{"formula": "Sc2GaF9", "sg": "P-3m1", "xc": "HSE06 hybrid DFT", "remark": "doubtful", "mean electron effective mass [m_e]": 3.58}
{"formula": "half-Heusler HfRhAs", "xc": "GAM", "mean electron effective mass [m_e]": 0.16}
{"formula": "monoclinic Cd₃AlGa₂As₃Se₃", "sg": "Cm, no. 8", "xc": "HSE06 hybrid DFT", "mean electron effective mass [m_e]": 0.08}
{"formula": "monoclinic Sc₂In₂GaN₅", "sg": "C2/m, no. 12", "xc": "r2SCAN+rVV10", "remark": "doubtful", "mean electron effective mass [m_e]": 0.52}
{"formula": "orthorhombic scandium vanadate", "sg": "Cmcm, no. 63", "xc": "WC", "mean electron effective mass [m_e]": 1.05}
{"formula": "orthorhombic rubidium pentafluoroantimonate", "sg": "Cmcm, no. 63", "xc": "r2SCAN meta-GGA", "mean electron effective mass [m_e]": 1.06}
{"formula": "monoclinic MgTaVO₆", "sg": "Cm, no. 8", "xc": "DFT (PBEsol)", "remark": "doubtful", "mean electron effective mass [m_e]": 2.39}
{"formula": "cubic KVCl₆", "sg": "F4̄3m, no. 216", "xc": "DFT (PBEsol)", "remark": "doubtful", "mean electron effective mass [m_e]": 1.56}